Calculated properties

## tetragonal GaCoV2 (#123), Ru_Co, 1 of 8 replaced
DFT (r2SCAN) results
lattice parameter along the a axis: 3.627 angstrom
c: 3.901 angstrom
average bond length at the dopant site (12 nearest neighbors): 2.650 angstrom
atomic volume change ΔΩ/Ω_0: 3.279 %

## tetragonal NbZrSi2As2 (#99)
DFT (r2SCAN) results
lattice parameter along the a axis: 3.551 angstrom
c: 8.144 angstrom

## orthorhombic PdAg2O2 (#71), N_O, dopant: N, 7.14%
DFT (r2SCAN) results
lattice parameter along the a axis: 3.018 angstrom
cell parameter along the b axis: 4.533 angstrom
c: 9.938 angstrom
average bond length at the dopant site (4 nearest neighbors): 2.078 angstrom
atomic volume change ΔΩ/Ω_0: -0.350 %

## full-Heusler Co2MnSi, Zr_Co, 1 of 16 replaced
DFT (r2SCAN) results
lattice parameter along the a axis: 5.668 angstrom
average bond length at the dopant site (8 nearest neighbors): 2.605 angstrom
atomic volume change ΔΩ/Ω_0: 4.556 %

## monoclinic Cd4MgS3Se2 (#8), Li_Cd (next to 4 Se), 1 of 12 replaced
DFT (r2SCAN) results
lattice parameter along the a axis: 7.192 angstrom
cell parameter along the b axis: 4.154 angstrom
c: 17.39 angstrom
average bond length at the dopant site (4 nearest neighbors): 2.500 angstrom
atomic volume change ΔΩ/Ω_0: -1.689 %

## ScGaAl6N8 (Pm)
DFT (r2SCAN) results
lattice parameter along the a axis: 5.041 angstrom
cell parameter along the b axis: 3.161 angstrom
c: 11.02 angstrom

## Ca3Cu2 (P4/mbm), Sc substituting for Ca (6-fold site), 1 in 18
DFT (r2SCAN) results
lattice parameter along the a axis: 7.740 angstrom
c: 4.282 angstrom
average bond length at the dopant site (6 nearest neighbors): 2.932 angstrom
atomic volume change ΔΩ/Ω_0: -1.954 %

## tetragonal dihafnium silicide (Hf2Si) (#140), Ba_Hf, 1 of 16 replaced
DFT (r2SCAN) results
lattice parameter along the a axis: 6.618 angstrom
c: 5.223 angstrom
average bond length at the dopant site (15 nearest neighbors): 3.281 angstrom
atomic volume change ΔΩ/Ω_0: 3.224 %

## MgAg3 (P63/mmc)
DFT (r2SCAN) results
lattice parameter along the a axis: 5.821 angstrom
c: 4.763 angstrom
ρ: 8.267 g/cm^3
mean nearest-neighbour distance: 2.909 angstrom
shortest interatomic contact: 2.908 angstrom

## trigonal Fe8Ta3Mg (#156)
DFT (PBEsol) results
lattice parameter along the a axis: 4.686 angstrom
c: 7.765 angstrom

## Cd7Se2Te5 (R3m), Hg substituting for Cd (site 4 of 7), 1 in 21
DFT (r2SCAN) results
lattice parameter along the a axis: 4.556 angstrom
c: 78.03 angstrom
average bond length at the dopant site (4 nearest neighbors): 2.779 angstrom
atomic volume change ΔΩ/Ω_0: 0.129 %

## Mg5Zn4Al4 (P-1)
DFT (r2SCAN) results
lattice parameter along the a axis: 4.034 angstrom
cell parameter along the b axis: 7.893 angstrom
c: 7.893 angstrom

## triclinic VP2O7 (#1)
hybrid DFT (HSE06) results
lattice parameter along the a axis: 4.346 angstrom
cell parameter along the b axis: 8.096 angstrom
c: 8.092 angstrom

## tetragonal barium zirconate (BaZrO3) (#140), Hf_Zr, 1 of 8 replaced
DFT (r2SCAN) results
lattice parameter along the a axis: 5.941 angstrom
c: 8.405 angstrom
average bond length at the dopant site (6 nearest neighbors): 2.091 angstrom
atomic volume change ΔΩ/Ω_0: -0.229 %

## Pb2SnSeTe2 (P1)
DFT (PBEsol) results
lattice parameter along the a axis: 4.441 angstrom
cell parameter along the b axis: 7.679 angstrom
c: 11.75 angstrom

## ZrPtIn5 (P4/mmm), Pb substituting for In (11-fold site), 1 in 20
DFT (r2SCAN) results
lattice parameter along the a axis: 4.668 angstrom
c: 7.234 angstrom
average bond length at the dopant site (11 nearest neighbors): 3.184 angstrom
atomic volume change ΔΩ/Ω_0: 1.432 %

## monoclinic Zn3Mg2Se3Te2 (#8)
DFT (r2SCAN) results
lattice parameter along the a axis: 14.01 angstrom
cell parameter along the b axis: 4.211 angstrom
c: 10.37 angstrom

## silicon diphosphide (SiP2), freestanding sheet
DFT (r2SCAN) results
lattice parameter along the a axis: 3.441 angstrom
cell parameter along the b axis: 10.27 angstrom
thickness d from the bottommost to the topmost atom: 5.571 angstrom

## Ni5GeSi (P4/mmm), Bi substituting for Ge, 1 in 4
DFT (r2SCAN) results
lattice parameter along the a axis: 3.659 angstrom
c: 6.187 angstrom
average bond length at the dopant site (12 nearest neighbors): 2.638 angstrom
atomic volume change ΔΩ/Ω_0: 3.117 %

## ceria (CeO2), Ge_O, dopant: Ge, 3.12%
DFT (PBEsol) results
lattice parameter along the a axis: 5.485 angstrom
average bond length at the dopant site (4 nearest neighbors): 2.066 angstrom
atomic volume change ΔΩ/Ω_0: 4.813 %

## D024 Pt3Ti, Hf_Ti (site 2 of 2), 1 of 8 replaced
DFT (r2SCAN) results
lattice parameter along the a axis: 5.568 angstrom
c: 9.061 angstrom
average bond length at the dopant site (12 nearest neighbors): 2.803 angstrom
atomic volume change ΔΩ/Ω_0: 0.879 %

## tetragonal BiPt12Mg3 (#123)
DFT (r2SCAN) results
lattice parameter along the a axis: 3.961 angstrom
c: 16.07 angstrom

## cubic Cu4ZrLi (#216)
DFT (r2SCAN) results
lattice parameter along the a axis: 6.921 angstrom
ρ: 7.058 g/cm^3
mean nearest-neighbour distance: 2.576 angstrom
mean interatomic distance between copper and its 6 nearest neighbouring atoms: 2.447 angstrom

## monoclinic V2Se3 (#8), Ti_V (site 2 of 3), 1 of 12 replaced
DFT (r2SCAN) results
lattice parameter along the a axis: 6.336 angstrom
cell parameter along the b axis: 10.86 angstrom
c: 6.494 angstrom
average bond length at the dopant site (9 nearest neighbors): 2.846 angstrom
atomic volume change ΔΩ/Ω_0: 9.555 %